First-principles data

| Formula | System | Theory | Remark | Result |
|---|---|---|---|---|
| surface dissociation step SiFI* + * → SiF* + I* on Ni/Si-terminated NiSi(111) | - | RPBE//rev-vdW-DF2 | the surface itself rearranges; an adsorbate has partly split; the saddle has no imaginary mode on a rigid slab; the saddle is mainly another motion than the bond's breaking | intrinsic activation energy of the surface step, from the adsorbed reactant 0.12 eV |
| O vacancy close to the Ge(001)/Al2O3 interface | 3.4 Å deep in a-Al2O3 on the lower Ge(001) face, interface 2, 3 Al neighbours | DFT (r2SCAN) | one site in one model; shallow levels aren't counted; a nearby site is lower; a lower state of another sort isn't counted; includes a wider rearrangement of the stack; a lower structure may be missing | charge state stable for all Fermi levels in the Ge band gap 2 e |